Calculated properties

formula  space group  functional  mean bond length at the Sc site for 3-fold coordination [Å]  mean bond length at the Y site for 3-fold coordination [Å]
YSc5N4  C2/m  r2SCAN  2.219  2.394